A Ta_{Al} center in ScAlO3 perovskite (Pnma) (1 in 8) was studied in WC (remark: doubtful: it includes the strain energy of another functional's geometry), where its ΔE_sub equals 4.19 eV.
Within r2SCAN+rVV10+SOC, Pb substituting for Ge in GeSb4Se4 (P-3m1) (1 in 4) (remark: doubtful: it includes the strain energy of another functional's geometry) is found to have a ΔE_sub of -0.69 eV.
Within DFT-LDA, an Au_{Ag} center in tetragonal AgInGa2 (P4/mmm) (1 in 8) (remark: doubtful: it includes the strain energy of another functional's geometry) is found to have a ΔE_sub of -0.39 eV.
The (010) face of orthorhombic Li2ZnGeO4 (Pmn21) (11.0 Å film) was studied in vdW-DF2, where its calculated energy band gap equals 3.20 eV.
Within AM05, monoclinic ordered CaAs0.25P1.75 (Cm) is found to have an average DOS within approximately ±0.4 eV of the Fermi level of 0.190 states/eV per atom.
Within GGA-PBEsol, a neutral H interstitial in Pd3CuO6 (R3) (40-atom cell, from the pure elements) is found to have a formation enthalpy of -0.30 eV.
hexagonal TaMo7Ga4C4 (P-6m2) (middle pair) was studied in r²SCAN, where its shortest Ta–Ta distance equals 4.096 Å.
Within PBE0-1/3, a Bi_{Zn} center in orthorhombic ZnSiN2 (1 in 8) (remark: doubtful) is found to have a calculated max. energy gap near E_F of 2.470 eV.
The (110) face of tetragonal Mg5Zn (P4/mmm) (4.5 Å film) was studied in r²SCAN, where its mean distance to the closest neighbouring atom equals 2.923 Å, its slab thickness between the outermost nuclei equals 2.414 Å and its minimum interatomic distance equals 2.782 Å.
orthorhombic NiPd5Si3 (Amm2) was studied in MACE-MPA-0 (machine-learned potential), where its volume per atom equals 14.0 A^3/atom.
The (110) surface of PtAu3 (P4/mmm) (4.1 Å film) was studied in r²SCAN, where its mean distance to the closest neighbouring atom equals 2.782 Å, its slab thickness between the outermost nuclei equals 2.143 Å and its minimum interatomic distance equals 2.686 Å.
Within GGA-PBEsol, orthorhombic Ta4TiNb4 (Fmmm) is found to have a volume per atom of 17.5 A^3/atom.